Simulation summary

Compound & Space group & Method & Computed energy gap [eV] \\
\hline
CoZrSi2 & Pmn2_1, no. 31 & LDA & 0.00 \\